Calculated properties

Q: What does HSE06 give for alpha-NbO2 in I41/a?
A: The computed electronic band gap is 1.5 eV.
When it is measured, the band gap is 0.88 eV.

Task: estimate the HSE06 result for KAl(CN2)2 in I4_1/acd.
Answer: computed electronic band gap 5.5 eV

Q: What does G0W0 with spin-orbit coupling give for K2TaNbO6 in R3m?
A: The computed electronic band gap is 3.7 eV.
Measurements on KTa0.5Nb0.5O3 (alloy) find a band gap of 3.6 eV.

Q: What does DD-RSH-CAM with spin-orbit coupling give for Mg2P2Se6 in R-3?
A: The computed electronic band gap is 3.4 eV.